Calculated properties

According to r2SCAN, trigonal Al$_2$CaMgZn$_2$ [P$\bar{3}$m1, No. 164] (same cell size and shape as BaMgZn$_2$Al$_2$) has a phonon-limited basal-plane resistivity at 300 K of 23.31 micro-ohm cm, a phonon-limited electrical resistivity ρ$_c$ at 300 K of 38.35 micro-ohm cm, a λ$_e$-ph of 0.727 and an average distance an electron travels between collisions at 300 K of 5.699 nm.